Relaxed structures from a DFT study of Rh(Me-amd)(CO)2 adsorbed on Rh(111) precovered with 5.1 C2H5 per nm²

They can include metastable forms and reference structures, such as a clean host or a free molecule. Learned potentials proposed many of the starting structures, and made any amorphous part.

A slab (C22H49N2O2Rh101), relaxed in rev-vdW-DF2 with the first 50 atoms held:
176
Lattice="13.4753 0 0 -6.7377 11.67 0 0 0 27.5" pbc="T T F"
Rh 0 1.556 6
Rh 2.695 1.556 6
Rh 5.39 1.556 6
Rh 8.085 1.556 6
Rh 10.78 1.556 6
Rh -1.347 3.89 6
Rh 1.348 3.89 6
Rh 4.043 3.89 6
Rh 6.738 3.89 6
Rh 9.433 3.89 6
Rh -2.695 6.224 6
Rh 0 6.224 6
Rh 2.695 6.224 6
Rh 5.39 6.224 6
Rh 8.085 6.224 6
Rh -4.043 8.558 6
Rh -1.347 8.558 6
Rh 1.348 8.558 6
Rh 4.043 8.558 6
Rh 6.738 8.558 6
Rh -5.39 10.892 6
Rh -2.695 10.892 6
Rh 0 10.892 6
Rh 2.695 10.892 6
Rh 5.39 10.892 6
Rh 1.348 0.778 8.2
Rh 4.043 0.778 8.2
Rh 6.738 0.778 8.2
Rh 9.433 0.778 8.2
Rh 12.128 0.778 8.2
Rh 0 3.112 8.2
Rh 2.695 3.112 8.2
Rh 5.39 3.112 8.2
Rh 8.085 3.112 8.2
Rh 10.78 3.112 8.2
Rh -1.347 5.446 8.2
Rh 1.348 5.446 8.2
Rh 4.043 5.446 8.2
Rh 6.738 5.446 8.2
Rh 9.433 5.446 8.2
Rh -2.695 7.78 8.2
Rh 0 7.78 8.2
Rh 2.695 7.78 8.2
Rh 5.39 7.78 8.2
Rh 8.085 7.78 8.2
Rh -4.043 10.114 8.2
Rh -1.347 10.114 8.2
Rh 1.348 10.114 8.2
Rh 4.043 10.114 8.2
Rh 6.738 10.114 8.2
Rh 8.094 4.669 10.349
Rh 2.697 0 10.351
Rh 8.089 0.013 10.392
Rh -1.345 2.347 10.369
Rh 1.35 2.334 10.373
Rh 4.049 2.329 10.378
Rh 6.746 2.323 10.357
Rh 9.419 2.322 10.38
Rh -2.677 4.68 10.367
Rh 0.009 4.662 10.395
Rh 2.688 4.657 10.359
Rh 5.389 4.667 10.397
Rh -4.028 7 10.362
Rh -1.34 7.012 10.351
Rh 1.351 7.005 10.355
Rh 4.054 6.996 10.351
Rh 6.735 6.989 10.359
Rh -5.373 9.32 10.364
Rh -2.685 9.331 10.416
Rh 0 9.331 10.388
Rh 2.687 9.336 10.361
Rh 5.392 9.341 10.36
Rh -1.342 11.658 10.368
Rh 4.053 11.669 10.37
Rh 6.733 11.666 10.361
Rh 0.013 1.555 12.514
Rh 5.433 1.559 12.543
Rh 10.799 1.555 12.522
Rh -2.668 6.231 12.504
Rh 0.031 6.214 12.505
Rh 2.704 6.239 12.48
Rh 4.064 8.574 12.487
Rh 6.738 8.551 12.502
Rh -5.413 10.867 12.486
Rh -0.001 10.867 12.534
Rh 2.718 10.895 12.521
Rh 2.695 1.465 12.588
Rh 4.041 3.907 12.567
Rh 6.699 3.862 12.552
Rh 9.508 3.863 12.56
Rh 8.092 6.261 12.575
Rh 1.397 8.571 12.634
Rh -2.701 10.865 12.557
Rh -1.325 3.884 12.691
Rh 1.406 3.879 12.651
Rh 5.365 6.266 12.661
Rh -4.063 8.529 12.704
Rh -1.322 8.534 12.684
Rh 5.408 10.905 12.667
Rh 8.09 1.515 12.833
C 8.119 4.666 13.761
C 3.239 0.621 14.432
H -2.865 11.33 14.396
H 3.573 3.778 14.456
C 2.426 3.853 14.508
H -2.102 6.801 14.549
H -0.329 6.839 14.493
C -1.235 7.503 14.51
C 1.997 8.477 14.64
C 8.332 1.492 14.741
H 2.974 7.966 14.691
H 3.973 1.36 14.79
C -1.164 4.024 14.783
C 5.288 6.303 14.753
C -4.422 8.742 14.765
H -5.367 9.305 14.823
H 2.749 10.518 14.817
C 5.5 10.933 14.754
H 2.149 2.873 14.914
H -0.618 4.964 14.932
H -0.374 1.24 14.983
Rh 6.76 2.711 15.006
O 7.987 4.433 14.989
H 6.049 5.562 15.016
H 4.308 5.894 15.027
H 6.398 10.36 15.029
H 11.327 1.196 15.14
H -0.486 3.203 15.052
H 2.25 5.955 15.141
H 1.269 7.805 15.115
H 6.449 8.118 15.086
H -3.622 9.431 15.07
H 4.631 10.361 15.098
H -5.345 11.353 15.164
H 4.714 8.331 15.329
C 2.061 9.816 15.328
H 1.088 10.314 15.349
H -0.873 11.104 15.311
C 12.252 0.644 15.36
H 10.412 4.876 15.434
H 8.179 6.844 15.397
C 2.181 0.369 15.495
H 10.448 3.112 15.49
C 2.106 4.937 15.527
C 5.539 7.619 15.452
C 11.058 4.011 15.631
O 8.978 1.097 15.659
H -3.57 6.966 15.742
C 8.973 7.541 15.689
H 1.695 1.307 15.804
C -1.189 8.286 15.814
H 1.065 4.852 15.868
H -2.072 8.923 15.941
H -0.299 8.92 15.879
N 5.663 1.35 16.074
C -0.947 11.601 16.29
H 2.756 4.825 16.418
H 2.431 9.73 16.372
H -4.101 11.597 16.403
H 12.351 0.6 16.465
H 5.674 7.466 16.543
N 5.756 3.457 16.651
H -2.135 4.047 16.704
H -1.164 7.586 16.671
H 8.749 7.884 16.72
H -1.837 11.201 16.806
H -0.053 11.341 16.885
H 6.737 5.248 17.048
C 5.537 2.209 17.088
C 6.077 4.538 17.563
H 5.163 5.087 17.851
H 4.589 0.958 18.548
C 5.273 1.815 18.506
H 6.592 4.196 18.476
H 6.212 1.515 19
H 4.838 2.648 19.071

A slab (C22H49N2O2Rh101), relaxed in rev-vdW-DF2 with the first 50 atoms held:
176
Lattice="13.4753 0 0 -6.7377 11.67 0 0 0 27.5" pbc="T T F"
Rh 0 1.556 6
Rh 2.695 1.556 6
Rh 5.39 1.556 6
Rh 8.085 1.556 6
Rh 10.78 1.556 6
Rh -1.347 3.89 6
Rh 1.348 3.89 6
Rh 4.043 3.89 6
Rh 6.738 3.89 6
Rh 9.433 3.89 6
Rh -2.695 6.224 6
Rh 0 6.224 6
Rh 2.695 6.224 6
Rh 5.39 6.224 6
Rh 8.085 6.224 6
Rh -4.043 8.558 6
Rh -1.347 8.558 6
Rh 1.348 8.558 6
Rh 4.043 8.558 6
Rh 6.738 8.558 6
Rh -5.39 10.892 6
Rh -2.695 10.892 6
Rh 0 10.892 6
Rh 2.695 10.892 6
Rh 5.39 10.892 6
Rh 1.348 0.778 8.2
Rh 4.043 0.778 8.2
Rh 6.738 0.778 8.2
Rh 9.433 0.778 8.2
Rh 12.128 0.778 8.2
Rh 0 3.112 8.2
Rh 2.695 3.112 8.2
Rh 5.39 3.112 8.2
Rh 8.085 3.112 8.2
Rh 10.78 3.112 8.2
Rh -1.347 5.446 8.2
Rh 1.348 5.446 8.2
Rh 4.043 5.446 8.2
Rh 6.738 5.446 8.2
Rh 9.433 5.446 8.2
Rh -2.695 7.78 8.2
Rh 0 7.78 8.2
Rh 2.695 7.78 8.2
Rh 5.39 7.78 8.2
Rh 8.085 7.78 8.2
Rh -4.043 10.114 8.2
Rh -1.347 10.114 8.2
Rh 1.348 10.114 8.2
Rh 4.043 10.114 8.2
Rh 6.738 10.114 8.2
Rh 6.749 2.32 10.344
Rh 8.095 4.671 10.35
Rh -4.049 11.65 10.343
Rh 8.092 0.01 10.386
Rh -1.346 2.342 10.367
Rh 1.351 2.337 10.37
Rh 4.049 2.33 10.368
Rh 9.419 2.323 10.382
Rh -2.682 4.678 10.371
Rh 0.004 4.666 10.393
Rh 2.683 4.661 10.361
Rh 5.386 4.679 10.375
Rh -4.036 6.998 10.369
Rh -1.344 7.007 10.351
Rh 1.348 7.004 10.357
Rh 4.054 7.001 10.353
Rh 6.742 7 10.373
Rh -5.376 9.334 10.393
Rh -2.69 9.315 10.384
Rh 0 9.327 10.382
Rh 2.689 9.335 10.36
Rh 5.4 9.343 10.367
Rh -6.731 11.665 10.383
Rh -1.344 11.653 10.366
Rh 4.056 11.668 10.372
Rh 2.711 1.538 12.511
Rh 5.4 1.545 12.546
Rh -0.011 1.577 12.509
Rh 10.784 1.554 12.521
Rh 4.042 3.909 12.53
Rh 6.682 3.863 12.512
Rh -2.678 6.227 12.504
Rh 0.025 6.213 12.51
Rh 2.704 6.23 12.484
Rh 4.062 8.572 12.492
Rh 6.749 8.574 12.523
Rh -2.656 10.845 12.5
Rh -0.002 10.861 12.526
Rh 2.718 10.899 12.519
Rh 9.484 3.859 12.575
Rh 8.084 6.242 12.601
Rh 1.397 8.574 12.628
Rh -1.348 3.876 12.691
Rh 1.388 3.904 12.683
Rh 5.361 6.277 12.666
Rh -4.064 8.52 12.708
Rh -1.327 8.526 12.683
Rh -5.35 10.943 12.655
Rh 5.411 10.904 12.651
Rh 8.065 1.503 12.835
C 8.063 4.611 13.778
C 2.408 0.144 14.336
H 2.956 1.178 14.283
H -0.298 6.776 14.45
H -2.075 6.729 14.527
C -1.213 7.441 14.479
H -3.45 11.144 14.5
H 3.301 3.642 14.586
C 2.193 3.823 14.635
C 2.011 8.505 14.629
H 3.012 8.039 14.666
C 5.388 10.797 14.736
C 8.102 1.452 14.752
C -1.249 3.926 14.79
C 5.264 6.239 14.761
C -4.428 8.625 14.783
H 2.68 10.572 14.825
Rh 6.503 2.665 14.887
H 8.112 9.201 14.865
H 1.768 2.89 15.039
H -0.524 3.137 15.042
O 7.853 4.329 14.987
H -0.767 4.89 14.991
H 6.029 5.49 14.981
H 4.289 5.802 15.009
H 4.67 10.003 14.969
H 6.386 10.433 15.01
H -1.166 11.051 15.002
H 1.322 7.794 15.105
H 6.327 8.118 15.119
H -3.614 9.288 15.114
H 12.411 1.245 15.159
H 2.295 5.939 15.19
H 10.729 0.704 15.253
C 2.023 9.838 15.332
H 10.389 2.889 15.379
H 8.12 6.742 15.37
H 1.029 10.298 15.368
C 11.765 0.406 15.452
H 10.284 4.651 15.458
C 5.516 7.507 15.548
H 0.809 0.943 15.597
C 10.958 3.798 15.604
C 1.948 4.977 15.592
H -3.611 6.774 15.647
H 4.629 8.149 15.618
C 1.669 0.267 15.666
C 8.956 7.391 15.657
O 8.617 1.072 15.754
N 5.234 1.293 15.758
H 0.885 5.084 15.847
C -1.155 8.192 15.803
H -0.316 8.894 15.845
H -2.079 8.751 15.989
H -5.424 10.96 16.024
C -1.322 11.544 15.977
H 2.349 0.674 16.437
H 2.403 9.756 16.372
H -2.223 11.101 16.437
N 5.366 3.365 16.467
H 2.494 4.802 16.54
H 11.858 0.284 16.552
H 5.819 7.267 16.587
H -1.036 7.474 16.637
H -0.457 11.323 16.626
H 11.214 3.761 16.684
H 8.787 7.696 16.71
C 5.065 2.11 16.809
H 6.453 5.024 17.091
C 5.636 4.389 17.457
H 4.754 5.037 17.597
H 4.037 0.776 18.144
C 4.692 1.655 18.185
H 5.938 3.976 18.434
H 5.596 1.369 18.749
H 4.183 2.455 18.737

A slab (C22H49N2O2Rh101), relaxed in rev-vdW-DF2 with the first 50 atoms held:
176
Lattice="13.4753 0 0 -6.7377 11.67 0 0 0 27.5" pbc="T T F"
Rh 0 1.556 6
Rh 2.695 1.556 6
Rh 5.39 1.556 6
Rh 8.085 1.556 6
Rh 10.78 1.556 6
Rh -1.347 3.89 6
Rh 1.348 3.89 6
Rh 4.043 3.89 6
Rh 6.738 3.89 6
Rh 9.433 3.89 6
Rh -2.695 6.224 6
Rh 0 6.224 6
Rh 2.695 6.224 6
Rh 5.39 6.224 6
Rh 8.085 6.224 6
Rh -4.043 8.558 6
Rh -1.347 8.558 6
Rh 1.348 8.558 6
Rh 4.043 8.558 6
Rh 6.738 8.558 6
Rh -5.39 10.892 6
Rh -2.695 10.892 6
Rh 0 10.892 6
Rh 2.695 10.892 6
Rh 5.39 10.892 6
Rh 1.348 0.778 8.2
Rh 4.043 0.778 8.2
Rh 6.738 0.778 8.2
Rh 9.433 0.778 8.2
Rh 12.128 0.778 8.2
Rh 0 3.112 8.2
Rh 2.695 3.112 8.2
Rh 5.39 3.112 8.2
Rh 8.085 3.112 8.2
Rh 10.78 3.112 8.2
Rh -1.347 5.446 8.2
Rh 1.348 5.446 8.2
Rh 4.043 5.446 8.2
Rh 6.738 5.446 8.2
Rh 9.433 5.446 8.2
Rh -2.695 7.78 8.2
Rh 0 7.78 8.2
Rh 2.695 7.78 8.2
Rh 5.39 7.78 8.2
Rh 8.085 7.78 8.2
Rh -4.043 10.114 8.2
Rh -1.347 10.114 8.2
Rh 1.348 10.114 8.2
Rh 4.043 10.114 8.2
Rh 6.738 10.114 8.2
Rh 5.392 0.005 10.346
Rh -0.004 4.669 10.339
Rh 8.084 4.676 10.338
Rh -0.003 0.004 10.354
Rh 2.69 0.008 10.364
Rh 8.088 0.014 10.396
Rh 1.354 2.328 10.381
Rh 4.041 2.338 10.389
Rh 6.745 2.327 10.371
Rh 9.414 2.322 10.374
Rh 12.129 2.323 10.37
Rh -2.695 4.68 10.365
Rh 2.7 4.675 10.359
Rh 5.393 4.684 10.38
Rh -4.026 6.992 10.363
Rh -1.357 7.012 10.391
Rh 1.347 7.011 10.387
Rh 4.038 6.995 10.392
Rh 6.718 7.001 10.388
Rh -2.693 9.331 10.363
Rh -0.012 9.337 10.375
Rh 2.698 9.344 10.359
Rh 5.399 9.323 10.362
Rh 8.076 9.326 10.38
Rh 4.039 11.661 10.35
Rh 10.767 1.522 12.514
Rh -1.352 3.869 12.501
Rh 1.348 3.88 12.493
Rh 4.019 3.909 12.52
Rh 9.469 3.863 12.54
Rh -0.03 6.221 12.5
Rh 8.084 6.304 12.548
Rh 4.061 8.547 12.508
Rh -4.036 8.558 12.514
Rh 1.349 8.567 12.519
Rh -5.389 10.91 12.512
Rh -2.699 10.901 12.496
Rh -0.042 10.915 12.506
Rh 5.386 10.894 12.494
Rh 5.409 1.562 12.568
Rh 6.698 3.861 12.56
Rh 2.696 10.86 12.62
Rh -0.003 1.546 12.652
Rh 2.716 1.54 12.68
Rh -2.667 6.18 12.719
Rh 2.619 6.216 12.695
Rh 5.337 6.222 12.688
Rh -1.363 8.579 12.702
Rh 6.753 8.588 12.691
Rh 8.103 1.53 12.872
C 8.087 4.732 13.738
H 1.437 9.138 14.375
C 2.144 10.025 14.453
C 3.105 1.511 14.742
C -0.26 2.018 14.674
H -0.712 3.026 14.665
C 1.998 6.402 14.712
C -1.772 8.885 14.744
C 8.461 1.607 14.799
C -2.676 5.88 14.821
C 5.288 6.064 14.788
H 1.435 7.337 14.813
C 6.815 8.987 14.754
H -2.04 9.948 14.819
H 6.779 10.086 14.838
H 4.197 1.609 14.872
H 0.154 5.263 14.926
H -2.698 8.319 14.897
H 3.899 8.835 14.945
H 1.503 10.797 14.894
H 10.431 3.697 15.023
H 5.179 3.885 14.969
O 8.039 4.628 14.985
H 11.359 0.939 15.061
H 0.749 2.124 15.084
H 2.661 2.452 15.107
H 1.612 4.28 15.147
H 3.63 4.675 15.131
H 6.335 6.181 15.089
H -3.617 6.396 15.056
H -1.837 6.508 15.121
H 4.735 6.951 15.126
H 5.863 8.593 15.13
Rh 6.977 2.815 15.153
H 2.952 6.547 15.229
H -4.535 8.839 15.184
H -3.655 11.049 15.202
H -0.803 11.372 15.164
C 1.182 5.28 15.325
H 1.505 0.159 15.38
C 4.693 4.803 15.37
C 3.273 9.633 15.383
C 2.586 0.31 15.511
C 12.36 1.081 15.495
H 8.034 7.34 15.512
C 7.981 8.438 15.546
H 12.82 0.088 15.614
O 9.199 1.152 15.622
C -2.589 4.55 15.552
H 3.921 10.49 15.606
H -1.549 4.286 15.783
H -0.424 7.476 15.756
C -0.764 8.518 15.821
H 0.128 9.154 15.809
C -0.725 11.636 16.229
N 6.055 1.401 16.325
H 2.876 9.24 16.341
H 1.103 5.406 16.425
H 12.204 1.496 16.512
H 10.35 4.629 16.515
H 4.802 4.763 16.471
H 2.77 0.441 16.597
H 7.892 8.733 16.612
H 0.18 11.157 16.642
H -1.608 11.224 16.747
H -1.234 8.633 16.818
N 6.859 3.232 17.182
C 6.474 1.989 17.454
H 7.816 5.025 17.607
C 7.714 4.02 18.036
H 8.726 3.583 18.134
H 7.572 0.783 18.825
C 6.597 1.299 18.772
H 5.811 0.544 18.897
H 7.277 4.121 19.044
H 6.547 2.014 19.602

A slab (C22H49N2O2Rh101), relaxed in rev-vdW-DF2 with the first 50 atoms held:
176
Lattice="13.4753 0 0 -6.7377 11.67 0 0 0 27.5" pbc="T T F"
Rh 0 1.556 6
Rh 2.695 1.556 6
Rh 5.39 1.556 6
Rh 8.085 1.556 6
Rh 10.78 1.556 6
Rh -1.347 3.89 6
Rh 1.348 3.89 6
Rh 4.043 3.89 6
Rh 6.738 3.89 6
Rh 9.433 3.89 6
Rh -2.695 6.224 6
Rh 0 6.224 6
Rh 2.695 6.224 6
Rh 5.39 6.224 6
Rh 8.085 6.224 6
Rh -4.043 8.558 6
Rh -1.347 8.558 6
Rh 1.348 8.558 6
Rh 4.043 8.558 6
Rh 6.738 8.558 6
Rh -5.39 10.892 6
Rh -2.695 10.892 6
Rh 0 10.892 6
Rh 2.695 10.892 6
Rh 5.39 10.892 6
Rh 1.348 0.778 8.2
Rh 4.043 0.778 8.2
Rh 6.738 0.778 8.2
Rh 9.433 0.778 8.2
Rh 12.128 0.778 8.2
Rh 0 3.112 8.2
Rh 2.695 3.112 8.2
Rh 5.39 3.112 8.2
Rh 8.085 3.112 8.2
Rh 10.78 3.112 8.2
Rh -1.347 5.446 8.2
Rh 1.348 5.446 8.2
Rh 4.043 5.446 8.2
Rh 6.738 5.446 8.2
Rh 9.433 5.446 8.2
Rh -2.695 7.78 8.2
Rh 0 7.78 8.2
Rh 2.695 7.78 8.2
Rh 5.39 7.78 8.2
Rh 8.085 7.78 8.2
Rh -4.043 10.114 8.2
Rh -1.347 10.114 8.2
Rh 1.348 10.114 8.2
Rh 4.043 10.114 8.2
Rh 6.738 10.114 8.2
Rh 2.693 0.009 10.353
Rh 5.398 0.012 10.375
Rh 8.076 0.009 10.385
Rh 10.786 0.005 10.36
Rh 13.464 0.001 10.366
Rh 1.357 2.342 10.374
Rh 4.039 2.33 10.359
Rh 6.749 2.338 10.375
Rh 9.422 2.339 10.376
Rh 12.116 2.342 10.382
Rh -2.68 4.652 10.409
Rh 0.005 4.663 10.375
Rh 2.696 4.661 10.394
Rh 5.407 4.66 10.356
Rh 8.09 4.658 10.382
Rh -4.035 7 10.364
Rh -1.339 6.983 10.374
Rh 1.336 6.993 10.382
Rh 4.029 6.995 10.355
Rh 6.74 7.002 10.356
Rh -5.385 9.335 10.353
Rh -2.703 9.331 10.353
Rh -0.004 9.34 10.354
Rh 5.376 9.341 10.396
Rh 2.691 9.352 10.364
Rh 5.411 1.506 12.519
Rh 0.02 1.556 12.501
Rh 10.798 1.584 12.5
Rh 1.373 3.908 12.544
Rh 4.021 3.927 12.517
Rh -2.719 6.237 12.511
Rh 5.427 6.241 12.511
Rh 8.071 6.24 12.516
Rh -1.369 8.56 12.491
Rh 1.314 8.57 12.485
Rh 6.749 8.578 12.511
Rh -5.385 10.896 12.494
Rh -2.713 10.891 12.486
Rh 2.68 10.863 12.517
Rh 2.698 1.534 12.636
Rh 6.695 3.855 12.647
Rh 9.38 3.934 12.627
Rh 2.743 6.265 12.621
Rh 4.059 8.557 12.559
Rh 8.112 1.515 12.659
Rh -4.061 8.568 12.655
Rh -0.038 10.84 12.672
Rh 5.409 10.902 12.681
Rh -1.337 3.877 12.792
Rh -0.015 6.251 12.771
C 5.478 3.293 14.307
H 4.397 3.717 14.304
H 2.655 11.407 14.346
C 9.161 0.862 14.363
H 10.187 1.337 14.411
H 5.302 2.17 14.379
C 3.345 7.256 14.392
H 3.615 8.379 14.387
C -0.525 6.447 14.61
C 2.516 1.592 14.714
C -1.305 3.512 14.676
C 9.032 4.119 14.676
C -3.868 8.688 14.737
C -0.381 10.436 14.698
C 5.667 11.225 14.742
H 8.023 3.72 14.79
H 5.322 6.382 14.793
H 2.346 7.284 14.847
H -1.323 9.867 14.767
H 12.004 0.56 14.944
H 1.434 1.448 14.85
Rh 0.342 4.645 14.949
H 8.488 6.211 14.933
H -3.206 9.544 14.93
H 6.761 11.282 14.877
H 2.729 2.64 14.966
H -3.305 7.788 15.003
H 0.894 8.718 14.976
H 9.746 3.398 15.069
H -0.58 11.432 15.123
H 7.556 8.095 15.238
H -3.284 5.837 15.323
C 4.337 6.54 15.286
H 4.378 0.682 15.429
C 9.164 5.447 15.365
O -1.047 7.111 15.448
H -5.583 9.823 15.441
C 8.33 8.821 15.541
H 5.469 9.202 15.537
C 0.689 9.686 15.461
H 1.64 10.224 15.543
H -3.762 11.269 15.456
C 3.292 0.64 15.597
O 11.637 2.912 15.558
H 3.935 5.564 15.589
H 3.976 10.165 15.64
C 5.93 3.678 15.726
C 5.074 10.213 15.707
H 7.534 0.758 15.841
C 8.576 1.09 15.759
H 6.306 4.707 15.787
H 8.628 2.149 16.033
H 6.717 3.001 16.077
H 4.547 7.126 16.203
H 0.034 1.416 16.343
H 5.081 3.583 16.428
H 8.891 5.355 16.438
H 9.168 0.537 16.511
N 0.868 3.326 16.536
H 0.337 9.46 16.487
N 1.459 5.447 16.575
H 1.723 7.53 16.58
H -4.942 8.653 16.618
H 3.126 0.891 16.664
H 5.324 10.495 16.75
C 0.37 2.098 17.129
C 1.261 4.335 17.301
C 1.485 6.719 17.273
H 1.177 1.588 17.684
H -0.481 2.266 17.81
H 0.519 6.963 17.752
H 2.268 6.717 18.051
C 1.404 4.28 18.793
H 2.322 4.791 19.114
H 1.429 3.248 19.156
H 0.557 4.794 19.275

A slab (C22H49N2O2Rh101), relaxed in rev-vdW-DF2 with the first 50 atoms held:
176
Lattice="13.4753 0 0 -6.7377 11.67 0 0 0 27.5" pbc="T T F"
Rh 0 1.556 6
Rh 2.695 1.556 6
Rh 5.39 1.556 6
Rh 8.085 1.556 6
Rh 10.78 1.556 6
Rh -1.347 3.89 6
Rh 1.348 3.89 6
Rh 4.043 3.89 6
Rh 6.738 3.89 6
Rh 9.433 3.89 6
Rh -2.695 6.224 6
Rh 0 6.224 6
Rh 2.695 6.224 6
Rh 5.39 6.224 6
Rh 8.085 6.224 6
Rh -4.043 8.558 6
Rh -1.347 8.558 6
Rh 1.348 8.558 6
Rh 4.043 8.558 6
Rh 6.738 8.558 6
Rh -5.39 10.892 6
Rh -2.695 10.892 6
Rh 0 10.892 6
Rh 2.695 10.892 6
Rh 5.39 10.892 6
Rh 1.348 0.778 8.2
Rh 4.043 0.778 8.2
Rh 6.738 0.778 8.2
Rh 9.433 0.778 8.2
Rh 12.128 0.778 8.2
Rh 0 3.112 8.2
Rh 2.695 3.112 8.2
Rh 5.39 3.112 8.2
Rh 8.085 3.112 8.2
Rh 10.78 3.112 8.2
Rh -1.347 5.446 8.2
Rh 1.348 5.446 8.2
Rh 4.043 5.446 8.2
Rh 6.738 5.446 8.2
Rh 9.433 5.446 8.2
Rh -2.695 7.78 8.2
Rh 0 7.78 8.2
Rh 2.695 7.78 8.2
Rh 5.39 7.78 8.2
Rh 8.085 7.78 8.2
Rh -4.043 10.114 8.2
Rh -1.347 10.114 8.2
Rh 1.348 10.114 8.2
Rh 4.043 10.114 8.2
Rh 6.738 10.114 8.2
Rh -1.349 11.666 10.344
Rh 2.681 0.009 10.398
Rh 8.093 0.004 10.369
Rh -1.347 2.337 10.373
Rh 1.345 2.333 10.357
Rh 4.045 2.345 10.362
Rh 6.754 2.33 10.36
Rh 9.429 2.329 10.367
Rh -2.692 4.666 10.368
Rh -0.008 4.665 10.364
Rh 2.695 4.672 10.378
Rh 5.384 4.661 10.364
Rh 8.085 4.676 10.366
Rh -1.352 7.01 10.371
Rh 1.351 6.99 10.37
Rh 4.037 6.993 10.371
Rh 6.737 6.992 10.371
Rh 9.424 7.008 10.398
Rh -5.392 9.344 10.362
Rh -2.69 9.326 10.365
Rh -0.002 9.328 10.37
Rh 2.694 9.335 10.352
Rh 5.39 9.335 10.371
Rh 4.061 11.665 10.367
Rh 6.738 11.666 10.391
Rh 0.001 1.535 12.533
Rh 5.416 1.536 12.498
Rh 10.778 1.54 12.507
Rh 1.309 3.917 12.493
Rh 6.727 3.878 12.509
Rh 9.423 3.883 12.509
Rh -2.696 6.213 12.518
Rh -0.013 6.217 12.516
Rh 5.373 6.189 12.524
Rh 6.713 8.524 12.504
Rh 1.35 8.552 12.511
Rh 4.039 8.553 12.517
Rh -2.656 10.902 12.495
Rh 0.011 10.889 12.514
Rh 2.702 10.887 12.514
Rh 2.711 1.547 12.559
Rh 4.02 3.855 12.63
Rh -4.047 8.542 12.556
Rh -5.363 10.848 12.646
Rh 8.082 1.547 12.679
Rh -1.356 3.864 12.676
Rh 2.694 6.247 12.697
Rh 8.066 6.199 12.687
Rh -1.33 8.556 12.671
Rh 5.387 10.874 12.684
H 2.781 2.029 14.43
C 3.352 3.027 14.455
H -4.213 9.024 14.466
C -4.862 9.966 14.5
C -1.543 3.593 14.744
C 7.951 1.674 14.768
H 2.592 3.733 14.825
C 8.107 6.095 14.78
C 2.686 6.352 14.791
C -1.189 8.681 14.757
C 5.374 10.776 14.782
H -0.113 1.936 14.908
H 10.993 3.038 14.916
H 7.658 9.603 14.908
H 7.382 2.597 14.973
H 8.337 5.044 15.034
H -0.26 9.235 14.969
H 5.529 9.709 15.015
H 3.209 10.84 15.034
H 6.313 0.247 15.061
H 8.982 1.842 15.117
H -1.686 4.612 15.136
H 1.778 5.803 15.096
H 3.568 5.77 15.102
H 8.973 6.71 15.076
H 3.631 8.292 15.114
H 1.85 8.353 15.095
H -2.032 9.315 15.073
H -3.215 11.289 15.107
H 6.263 11.335 15.111
H 5.186 2.076 15.158
H 5.961 5.959 15.174
H -0.375 6.692 15.158
H 6.597 7.617 15.209
H -2.147 6.798 15.304
H 1.189 11.231 15.327
H 10.767 0.72 15.363
C -0.369 2.898 15.405
H 0.536 3.525 15.399
C 2.717 7.739 15.402
C 7.322 0.472 15.452
C 4.47 2.848 15.474
C 6.836 6.571 15.462
C -1.206 7.348 15.477
C -4.188 10.923 15.48
C 4.123 11.297 15.455
H 5.03 3.786 15.616
H 1.913 0.134 15.662
H 7.211 0.645 16.541
H 4.057 2.546 16.457
H -0.61 2.65 16.456
H 2.703 7.682 16.51
H -4.012 10.423 16.452
H 4.132 11.054 16.538
H 6.932 6.522 16.565
H -1.103 7.498 16.57
H 7.064 4.35 17.348
H 6.758 2.637 17.679
N 8.773 3.266 17.822
C 9.885 6.141 17.913
O -3.993 7.225 17.9
C 7.357 3.508 17.989
Rh 10.506 4.397 18.005
N 10.734 2.33 18.149
C -1.225 4.983 18.222
C 9.406 2.188 18.294
O -0.125 5.309 18.365
H 9.104 0.072 18.454
H -0.789 1.689 18.499
H 11.469 0.403 18.612
C 11.666 1.465 18.838
H 7.675 1.044 18.898
C 8.768 0.999 18.943
H 7.086 3.764 19.03
H 11.641 1.592 19.937
H 9.071 0.94 20
